hydroxylated α-Al2O3(0001) (15.3 bridging OH/nm²), C atom (in a molecule with no bond to the surface; bonded to H and 2 C; one of 4 alike) of intact adsorbed benzotriazole, coverage 0.73 × 10¹⁴ cm⁻² by PBEsol ΔSCF on r2SCAN+rVV10 geometries (remark: not checked against measurements) → core-level C 1s binding-energy shift (relative to C bonded to H and 2 C in gaseous benzotriazole, a mean over 4 such atoms) -1.11 eV
amorphous SiO2 with 4.1 OH groups/nm², C atom (in C4H12NSi; bonded to N and 3 C) of the adsorbed product of the step O-H* + SiH2(NHtBu)2 → O-SiH2(NHtBu)* + tBuNH2, coverage 0.69 × 10¹⁴ cm⁻² by r2SCAN ΔSCF on r2SCAN+rVV10 geometries (remark: not checked against measurements; one small patch, and a learned potential made the glass; the surface is metastable, as it has a lower form; the product may have lower forms) → core-level C 1s binding-energy shift (relative to C bonded to N and 3 C in gaseous SiH2(NHtBu)2) 0.18 eV
amorphous HfO2 with 6.7 OH groups/nm², C atom (in C6H17HfN2O; bonded to 2 H, N and C; 1.1 Å below the adsorbate-free surface's top heavy atom) of the adsorbed product of the step O-Hf(NEtMe)3* + H2O → O-Hf(NEtMe)2(OH)* + HNEtMe (earlier: Hf(NEtMe)4 binds at O-H and loses NEtMe as HNEtMe), coverage 0.84 × 10¹⁴ cm⁻² by r2SCAN ΔSCF on r2SCAN+rVV10 geometries (remark: not checked against measurements; one small patch, and a learned potential made the glass; the product may have lower forms) → E_B(C 1s) − E_B(C 1s of C bonded to 2 H, N and C in gas-phase Hf(NEtMe)4) -1.19 eV, initial-state contribution to the C 1s core-level shift relative to C bonded to 2 H, N and C in gaseous Hf(NEtMe)4 0.01 eV, final-state (screening) contribution to the C 1s core-level shift relative to C bonded to 2 H, N and C in gaseous Hf(NEtMe)4 -1.20 eV
Si(100)-(2×1), with one NH2 and one H on each dimer, and every NH2 on the same side of the row, C atom (bonded to 3 H and C; one of 3 alike) of intact adsorbed AlEt3, coverage 0.85 per nm² by r2SCAN ΔSCF on r2SCAN+rVV10 geometries (remark: not checked against measurements) → C 1s CLS (zero at C attached to 3 H and C in gas-phase AlEt3) -1.82 eV, initial-state C 1s CLS vs. C bonded to 3 H and C in gas-phase AlEt3 -0.57 eV, ΔBE_final(C 1s) vs. C bonded to 3 H and C in gas-phase TEAL -1.25 eV
hydroxylated (001) surface of anatase TiO2 with 4.7 terminal OH groups per nm², C atom (bonded to 2 N, and to Ti of the surface) of intact adsorbed 1,3-dimethylimidazol-2-ylidene, coverage 0.78 × 10¹⁴ cm⁻² by HSE06 ΔSCF on r2SCAN+rVV10 geometries (remark: not checked against measurements; the real surface's full reconstruction is left out; at best metastable, as a reacted form is lower) → core-level C 1s binding-energy shift relative to C bonded to 2 N in gaseous IMe 1.03 eV
bare W(110) surface, C atom (in C2H5; bonded to 3 H and C, and to W of the surface; one of 2 alike) of the adsorbed product of the step ZnEt* → Zn* + Et* (earlier: ZnEt2 dissociates at its bond to Et), coverage 0.88 × 10¹⁴ cm⁻² by r2SCAN ΔSCF on r2SCAN+rVV10 geometries (remark: not checked against measurements; the product may have lower forms) → C 1s core-level shift vs. C bonded to 3 H and C in gaseous DEZ (adsorbate-free surface work function added) -0.33 eV, initial-state part of the C 1s shift (relative to C bonded to 3 H and C in gaseous ZnEt2, after adding the adsorbate-free surface's work function) 2.56 eV, final-state (screening) part of the C 1s shift (relative to C bonded to 3 H and C in gaseous ZnEt2, after adding the adsorbate-free surface's work function) -2.89 eV
SiO2 on a 4H-SiC(1-100) substrate, C atom (bonded to 4 Si at 1.86 to 1.95 Å; 3.1 Å from the defect's centre; 3.7 Å into the 4H-SiC from the interface) at a C vacancy (charge +2; 5.6 Å into the 4H-SiC from the interface) in a stack by HSE06 ΔSCF (remark: atoms' shifts narrowly missed their lab check; one small model of the interface) → C 1s XPS chemical shift from the mean binding energy in the defect-free 4H-SiC interior 1.01 eV
bare Si0.5Ge0.5(100), with buckled dimers (p(2×2)), C atom (bonded to 2 H and C, and to Si of the surface) of intact adsorbed C2H4, coverage 0.82 per nm² by HSE06 ΔSCF on r2SCAN+rVV10 geometries (remark: not checked against measurements; one random arrangement of the alloy) → C 1s binding energy shift relative to C bonded to 2 H and C in gas-phase C2H4 -2.12 eV